Computed values

compound, space group, observed, theory, result
Ba₃Ta₄O₁₂, P4/mmm, -, r2SCAN meta-GGA, density 8.32 g/cm³; energy above competing phases 42 meV/atom; cohesive energy 6.98 eV/atom; states at Fermi level 0.17 per eV per atom
La, C2/m, "La (P63/mmc): cohesive energy 431 kJ/mol (atomisation enthalpy); La (hexagonal close-packed, P63/mmc): density 6.17 g/cm³ (293 K)", r2SCAN+rVV10, density 6.21 g/cm³; cohesive energy 4.25 eV/atom; states at Fermi level 1.151 per eV per atom